formula & system & method & remark & log10 of the rate of crossing the barrier in s⁻¹ (from the gas at 1 Torr, per free site, 100 °C) & log10 of the rate of crossing the barrier in s⁻¹ (from the gas at 1 Torr, per free site, 200 °C) & log10 of the rate of crossing the barrier in s⁻¹ (from the gas at 1 Torr, per free site, 300 °C) & log10 of the rate of crossing the barrier in s⁻¹ (from the gas at 1 Torr, per free site, 400 °C) \\
\hline
α-cristobalite SiO2(101) with 4.9 single silanols per nm² & reaction O-AlEt2* + H2 → O-AlHEt* + C2H6 (co-reactant's ligand exchange; following O-H* + AlEt3 → O-AlEt2* + C2H6; the grafted Al is bonded to one O and one OH of the surface), 1.63 nm² cell & transition-state theory on HSE06-D3(BJ)//r2SCAN+rVV10 with a CCSD(T) cluster correction & r2SCAN+rVV10 missed its lab check on barriers & -19.4 & -14.2 & -10.8 & -8.5 \\